Simulation summary

With B2GP-PLYP-D3(BJ)//ωB97X-D3(BJ), we obtain for the gas-phase dissociative electron attachment e⁻ + Co(acac)(C2H4) → Co(C2H4)⁻ + acac (acac: acetylacetonato) (remark: not checked against measurements; spin-contaminated; a ground state's spin is unsure) a reaction threshold energy from thermochemistry at 0 K of 4.49 eV.
Calculations on the gas-phase dissociative ionization e⁻ + Fe(acac)3 → Fe(acac)2 + acac⁺ (rearranged) + 2 e⁻ (acac: acetylacetonato) with B2GP-PLYP-D3(BJ)//ωB97X-D3(BJ) (remark: not checked against measurements) yield a reaction threshold energy from thermochemistry at 0 K of 10.55 eV.